Within ωB97M-V/SMD//B3LYP-D4, TS1 for Si–O cleavage by HF in the SiO2 cluster model Si(OSiH3)(OH)2-OSiH3 in aqueous solution (6 further explicit waters, etchant at 1 mol/L, associative path; at this point: Si-F forms) is found to have a Si-O Wiberg bond order (bond to the leaving group) of 0.72, an intrinsic atomic orbital charge on the central Si of 1.91 e, an intrinsic atomic orbital charge on the leaving O of -1.01 e and a Si-F Wiberg bond order (forming bond) of 0.17.
the first transition state in the aqueous cleavage of the Si-O bond of Si(OH)2-O in the ring Si(OH)2O(Si(OH)2O)2 (a cluster model of strained SiO2) by water (3 further explicit waters, in pure water, associative path; at this point: Si-O forms and 2 H transfers) was studied in ωB97M-V/SMD//B3LYP-D4, where its Si-O Wiberg bond order (bond to the leaving group) equals 0.62, its intrinsic atomic orbital charge on the central Si equals 1.87 e, its intrinsic atomic orbital charge on the leaving O equals -1.02 e and its Si-O Wiberg bond order (forming bond) equals 0.51.
Within ωB97M-V/SMD//B3LYP-D4, the first transition state in the aqueous cleavage of the Si-O bond of SiF3-OSiH3 (a cluster model of SiO2) by acid hydrolysis with H3O⁺ (3 further explicit waters, etchant at 1 mol/L, associative path; at this point: Si-O forms and H transfer) is found to have a Si-O Wiberg bond order (bond to the leaving group) of 0.75, an intrinsic atomic orbital charge on the central Si of 2.07 e, an intrinsic atomic orbital charge on the leaving O of -1.02 e and a Si-O Wiberg bond order (forming bond) of 0.25.
Within ωB97M-V/SMD//B3LYP-D4, the first transition state in the aqueous cleavage of the Si-O bond of Si(NH2)(OH)2-OSiH3 (a cluster model of silicon oxynitride) by HF2⁻ (3 further explicit waters, etchant at 1 mol/L, associative path; at this point: Si-F forms) is found to have a Si-O Wiberg bond order (bond to the leaving group) of 0.69, an intrinsic atomic orbital charge on the central Si of 1.91 e, an intrinsic atomic orbital charge on the leaving O of -1.02 e and a Si-F Wiberg bond order (forming bond) of 0.18.
the second intermediate in the aqueous cleavage of the Si-O bond of Si(OH)2F-OSiH3 (a cluster model of SiO2) by water (3 further explicit waters, in pure water, associative path; at this point: adduct) was studied in ωB97M-V/SMD//B3LYP-D4, where its Si-O Wiberg bond order (bond to the leaving group) equals 0.67, its intrinsic atomic orbital charge on the central Si equals 1.91 e and its intrinsic atomic orbital charge on the leaving O equals -1.03 e.
Within ωB97M-V/SMD//B3LYP-D4, the fourth intermediate in the aqueous cleavage of the Si-O bond of Si(OH)F2-OSiH3 (a cluster model of SiO2) by HF2⁻ with NH4⁺ (3 further explicit waters, etchant at 1 mol/L, its parts already together, associative path; at this point: adduct) is found to have a Si-O Wiberg bond order (bond to the leaving group) of 0.36, an intrinsic atomic orbital charge on the central Si of 1.97 e and an intrinsic atomic orbital charge on the leaving O of -0.85 e.
Within ωB97M-V/SMD//B3LYP-D4, the third transition state in the aqueous cleavage of the Si-O bond of Si(OH)2F-OH by HF2⁻ (3 further explicit waters, etchant at 1 mol/L, associative path; at this point: Si-O breaks) is found to have a Si-O Wiberg bond order (bond to the leaving group) of 0.26, an intrinsic atomic orbital charge on the central Si of 1.99 e and an intrinsic atomic orbital charge on the leaving O of -0.75 e.
Within ωB97M-V/SMD//B3LYP-D4, the first transition state in the aqueous cleavage of the Si-O bond of Si(OSiH3)2(NH2)-OSiH3 (a cluster model of silicon oxynitride) by HF with H3O⁺ (3 further explicit waters, etchant at 1 mol/L, its parts already together, associative path; at this point: Si-F forms and 2 H transfers) is found to have a Si-O Wiberg bond order (bond to the leaving group) of 0.77, an intrinsic atomic orbital charge on the central Si of 1.91 e, an intrinsic atomic orbital charge on the leaving O of -1.00 e and a Si-F Wiberg bond order (forming bond) of 0.15.